Computed values

According to HSE06 hybrid DFT, a neutral vacancy on the N sublattice (V_N) (next to 1 Ga, 4 In and 1 Sc) in Sc₂In₃GaN₆ (C2/m) (36-site supercell, all Δμ = 0 relative to the elemental phases) (remark: doubtful: it includes the strain energy of another functional's geometry) has an energy of formation of 2.1 eV.